Computed values

At the mBJ level, SiBiTe3 [P-31m, trigonal] shows a CBM effective mass of 0.27 m_0.
According to r2SCAN, CdZn3S3Te [Cm, monoclinic] has a CBM effective mass of 0.17 m_0.
At the HSE06 level, AlMg2SbO6 [R3] shows a CBM effective mass of 0.40 m_0.
At the PBEsol level, Cs4RhO4 [I4/m, tetragonal] (remark: not the ground state; doubtful: the gap is so narrow that the bands may be inverted) shows a CBM effective mass of 2.75 m_0.
According to r2SCAN, RbNa2Au3Bi2 [R-3m, rhombohedral] has a CBM effective mass of 0.09 m_0.
According to r2SCAN, CsO4Br [I41/amd, tetragonal] has a CBM effective mass of 0.69 m_0.
At the r2SCAN+rVV10 level, a two-dimensional structure of aluminum chloride [R-3, rhombohedral] (4-layer) shows a CBM effective mass of 1.26 m_0.
At the PBEsol level, BaSrCrNbO6 [F-43m, cubic] (remark: not the ground state) shows a CBM effective mass of 0.54 m_0.